DFT-PBEsol predicts that a neutral In vacancy in InAuCuBi (P3m1) (36-atom cell, from the pure elements) has a formation enthalpy of 1.5 eV.

DFT-r2SCAN predicts that the V(Ge)[0] defect (site 1 of 2) in Y8Ge5Sn (I-4) (28-atom supercell, elemental reference states) has a formation enthalpy of 3.5 eV.

MS1 predicts that the V(Ir)[0] defect in Ni5Ir4 (I4/mmm) (Ni-rich limit, 27-atom supercell) (remark: doubtful: it includes the strain energy of another functional's geometry) has a formation enthalpy of 2.3 eV.

DFT-PBEsol gives the V(Y)[0] defect (next to 3 Mg, 12 Rh and 1 Y) in Rh8Y3Mg (Cm) (36-atom supercell, elemental reference states) a formation enthalpy of 4.2 eV.